{"formula": "TiSi", "sg": "Pnma", "case": "randomly placed Si vacancies, 12.0 per 100 lattice sites, or 24% of the Si sites, begun with parallel moments, atoms at rest, averaged over directions, two spin channels in parallel", "xc": "PBEsol + Kubo-Greenwood", "remark": "spin mixing could raise it; may be somewhat high, as the method gives the perfect crystal a resistivity too; the host has few or slow carriers, so it may be off severalfold; the lattice partly rebuilt itself on relaxing; a cell changed shape, which a film might not allow; not fully relaxed; relaxed without spin", "residual resistivity ρ0 [μΩ-cm]": 179, "residual resistivity per unit defect concentration [μΩ cm per % of sites]": 15}
{"formula": "a 6-atom Al cluster on monolayer MoTe2", "case": "lowest form found, unreacted with the surface", "xc": "rev-vdW-DF2", "remark": "the same calculation in r2SCAN+rVV10 missed its lab check", "Eb/n relative to isolated adatoms (positive = attractive) [eV]": 0.90, "dissociation energy for loss of one atom as an isolated adatom [eV]": 1.76, "energy per atom relative to the bulk metal [eV]": 1.12, "mean adsorption energy per atom relative to free atoms (positive = exothermic) [eV]": 2.23, "fragmentation energy into adsorbed clusters of 4 and 2 atoms [eV]": 2.17, "fragmentation energy into adsorbed clusters of 3 and 3 atoms [eV]": 2.87}
{"formula": "the gas-phase ion-pair formation e⁻ + La(NMe2)2(OH) → La(NMe2)(OH)⁺ + NMe2⁻ + e⁻", "xc": "B2GP-PLYP-D3(BJ)//ωB97X-D3(BJ)", "remark": "not checked against measurements", "0 K thermochemical limit for the reaction [eV]": 7.64}
{"formula": "F-doped amorphous In-Ga-O (one F_O, In:Ga = 1:5)", "case": "averaged over 6 sites with 3 Ga around the substituted O", "xc": "HSE06 hybrid DFT", "remark": "a learned potential made the glass; not checked against measurements", "energy change on filling the oxygen vacancy from ½F2 (charge 0 before and +1 after, Fermi level at the conduction band edge, negative if favourable) [eV]": -4.12, "energy change on filling the oxygen vacancy from ½F2 (charge +2 before and +1 after, Fermi level at the conduction band edge, negative if favourable) [eV]": -4.51}